Ni(110) [Fm-3m] grown on GeO2(10-11) [P3121] was studied in r2SCAN+rVV10, where its closest atomic contact across the interface equals 1.92 angstrom and its interface dipole potential equals -0.776 eV.
Pt3Ge(101) [I4/mcm] grown on HfMo2(111) [Fd-3m] was studied in r2SCAN+rVV10, where its W_sep equals 5.36 J m-2, its closest atomic contact across the interface equals 2.67 angstrom and its work function of Pt3Ge minus that of HfMo2 equals 0.570 eV.